Calculated properties

tetragonal FeGa₂S₄ (space group I-42m), 300 K by r2SCAN → lattice contribution to the thermal conductivity parallel to a 17 W/(m K), κ_lat (b axis) 17 W/(m K), κ_ph ∥ c 15 W/(m K)